Simulation summary

- V_O–H pair near the orthorhombic Hf₀.₅Zr₀.₅O₂(100)/amorphous SiO₂ heterointerface, at a depth of 1.8 Å in orthorhombic Hf₀.₅Zr₀.₅O₂, measured from interface 2: DFT-r2SCAN (remark: one site in one model; the same calculation in HSE06 missed its lab check) thermodynamic transition level (+1/-1) with respect to the valence band maximum of orthorhombic Hf₀.₅Zr₀.₅O₂ 4.04 eV